DFT results

r2SCAN meta-GGA gives Co2 Ge1 Hf1 in Fm-3m an E_form of -0.45 eV atom⁻¹.
r2SCAN meta-GGA gives Y3Pt2Ge3 in Cmcm an E_form of -1.17 eV atom⁻¹.
r2SCAN+rVV10 gives Cu4 Na1 Ni20 Ta4 Te4 in I4/mmm an E_form of -0.24 eV atom⁻¹.
revTPSS gives Ga1 Th1 in I4₁/amd an E_form of -0.58 eV atom⁻¹.
HSE06 hybrid DFT predicts that chalcopyrite copper aluminium ditelluride has an E_form of -0.51 eV atom⁻¹.
r2SCAN meta-GGA predicts that Ni1 P1 Sc1 in Pnma has an E_form of -1.28 eV atom⁻¹.
r2SCAN meta-GGA gives Ba7 O21 Ta6 in C2/m an E_form of -3.21 eV atom⁻¹.
HSEsol gives CdZnSn2O6 in P-1 an E_form of -1.59 eV atom⁻¹.
r2SCAN meta-GGA predicts that Ba3 Pt1 S6 Zr1 in C2/c has an E_form of -1.92 eV atom⁻¹.
In experiments on Al1 K1 O4 Si1 (kaliophilite), the formation enthalpy is -2121.3 kJ/mol, or -3.1408 eV/atom (298 K). r2SCAN meta-GGA predicts that Al1 K1 O4 Si1 in I-4 has an E_form of -3.01 eV atom⁻¹.
r2SCAN meta-GGA gives Pd5 Pt12 Sr7 in P-43m an E_form of -0.79 eV atom⁻¹.
r2SCAN+rVV10 predicts that Ge1 Ta2 Te4 in P2₁/c has an E_form of -0.43 eV atom⁻¹.
r2SCAN meta-GGA gives Th3Te in Cmcm an E_form of -0.49 eV atom⁻¹.
r2SCAN meta-GGA predicts that Hf3 N1 Si3 Ta1 V1 in P-31m has an E_form of -1.09 eV atom⁻¹.
r2SCAN+rVV10 predicts that Cs1 N2 Sb1 in Pbca has an E_form of 0.11 eV atom⁻¹.
r2SCAN meta-GGA gives Na7Ti12O28 in Pm an E_form of -2.98 eV atom⁻¹.